Computed values

At the r²SCAN on HSE06 geometries level, Cu in an interstitial position adjacent to Zr on the Si site in alpha-quartz O₂Si (charge 0, spin 1/2, about C1 symmetry, nucleus: Cu with 3 O at 2.13 to 2.44 Å and 1 Zr at 2.61 Å, part of the defect and with the most spin) (remark: not checked against measurements; this charge is never the stable one) shows an e²Qq/h for ⁶³Cu of 13.2 MHz.

According to r²SCAN ΔSCF on r²SCAN+rVV10 geometries, a C atom (bonded to 3 H and C; C-C 1.54 Å; one of 3 alike) of intact adsorbed W(NtBu)2(NMe2)2 on beta-Si₃N₄ (0001) (clean surface) (adsorption density 0.67 nm⁻²) (remark: its lab check passed, but had no case like this; the surface is metastable, as it has a lower form; partly dissociated, with a bond stretched by over 18%) has a C 1s BE (vs. E_vac of the adsorbate-free surface, one-point calibration to experiment) of 290.98 eV.

At the rev-vdW-DF2 level, the reaction TaH2Cp2* → TaHCp2* + H* on N-terminated ε-TaN(10-11) (remark: this method puts whole depositions too far uphill; an adsorbate's ring lies on the surface, and has nearly left its metal) shows a reaction energy relative to isolated adsorbed species, without coadsorbate interactions of -0.66 eV.

At the PBEsol on r²SCAN geometries level, substitutional Pt on the Zr site in amorphous Ni₅₀Zr₅₀ (arithmetic mean over sites) (remark: not checked against measurements; a learned potential made the glass; only 2 sites gave a value) shows a substitution energy relative to bulk Pt and bulk Zr of -1.17 eV.

At the HISS level, V_O near the m-ZrO₂(001)/a-SiO₂ interface (4.6 Å into the amorphous SiO2 from interface 2, at a site bonded to 2 Si, Fermi level at the VBM of monoclinic ZrO2, against O2 molecules) (remark: one site in one model; not checked against measurements) shows a formation energy (q = +1) of 4.04 eV and a formation energy (q = 0) of 6.13 eV.

At the r²SCAN level, La on Sn's site in rutile SnO2 [P42/mnm] (charge -1) shows a distance of the lanthanum atom from its nominal lattice position of 0.16 Å.

At the ωB97M-V/C-PCM//B3LYP-D4 with no outer waters level, the uptake of one C₁₀H₁₆N₂O₈ molecule by [Sb(OH)₃](aq) to produce [Sb(C₁₀H₁₃N₂O₈)](aq) with loss of 3 H₂O (ligand, in any protonation state: ethylenediaminetetraacetate) (remark: not checked against measurements, and ωB97M-V/SMD's mean absolute error on binding constants is 9.3 log units) shows a log K value for the reaction at 25 °C of 17.6.

According to HSE06, B on the Si site in 4H-CSi [No. 186] (Wyckoff 2b site, 4-fold coordinated by C, mean neighbour distance 1.89 Å) has a Δr(B) from the lattice site, q = 0 of 0.30 Å.